* AgIn4 in I4/mmm, #139: GGA-PBE formation energy 0.01 eV per atom
* LiTi2N3 in Cmcm: LDA formation energy -1.94 eV per atom
* SbVS4, 2D sheet: GGA-PBE formation energy -0.48 eV per atom
* Co2GaSn in P4/mmm, #123: SevenNet-l3i5 (machine-learned potential) (remark: doubtful: it relaxed to a cell whose proportions differ from the given one's by over 8%) formation energy -0.08 eV per atom
* InB4N3As2 in Cm, #8: r2SCAN+rVV10 (remark: doubtful: it includes the strain energy of another functional's geometry) formation energy -0.22 eV per atom
* ZnGeN2 in R3m: PET-OMAD-S (machine-learned potential) formation energy -0.16 eV per atom
* AgZr2 in Fd-3m, #227: AM05 (remark: doubtful: it includes the strain energy of another functional's geometry) formation energy 0.04 eV per atom
* BiSb3Se6 in R3m, #160: r2SCAN+rVV10 (remark: doubtful: it includes the strain energy of another functional's geometry) formation energy -0.31 eV per atom
* Sc2GaN3 in Cm, #8: GGA-PBE formation energy -1.30 eV per atom
* IrMoO5 in Amm2, #38: LAK (remark: doubtful: it includes the strain energy of another functional's geometry) formation energy -1.49 eV per atom
* Re2Pb in I4/mmm, #139: SCAN (remark: doubtful: it includes the strain energy of another functional's geometry) formation energy 0.64 eV per atom
* CoCu3Al3 in Imm2, #44: GGA-PBEsol formation energy -0.20 eV per atom